r²SCAN + a Boltzmann size-effect model predicts that AuNi2Sn4 (space group R-3m, rhombohedral) (monocrystalline with (10-11) top facet, current flow in the plane of that facet and normal to [-12-10], zero surface specularity) (remark: not checked against measurements; its bulk resistivity comes from a calculation that missed its lab check) has a square-wire resistivity at 295 K (5 nm wide) of 93.3 μΩ cm, a square-wire resistivity at 295 K (10 nm wide) of 54.7 μΩ cm and a square-wire resistivity at 295 K (20 nm wide) of 35.5 μΩ cm.
r²SCAN with spin–orbit coupling + a Boltzmann size-effect model gives ScPtGa (space group Pnma) (averaged over orientations, single crystal with fully diffuse surfaces) (remark: not checked against measurements; its bulk resistivity comes from a calculation that missed its lab check) a square-wire resistivity at 295 K (5 nm wide) of 71.7 μΩ cm, a square-wire resistivity at 295 K (10 nm wide) of 52.7 μΩ cm, a square-wire resistivity at 295 K (20 nm wide) of 43.4 μΩ cm and a square-wire resistivity at 295 K (50 nm wide) of 38.2 μΩ cm.
PBEsol + a Boltzmann size-effect model predicts that Cu2LaSi2 (space group I4/mmm, tetragonal) (single-crystalline, specularity parameter p = 0, average over crystal orientations) (remark: not checked against measurements; its bulk resistivity comes from a calculation that missed its lab check) has a square-wire resistivity at 295 K (5 nm wide) of 41.3 μΩ cm, a square-wire resistivity at 295 K (10 nm wide) of 26.6 μΩ cm, a square-wire resistivity at 295 K (20 nm wide) of 19.1 μΩ cm and a square-wire resistivity at 295 K (50 nm wide) of 14.6 μΩ cm.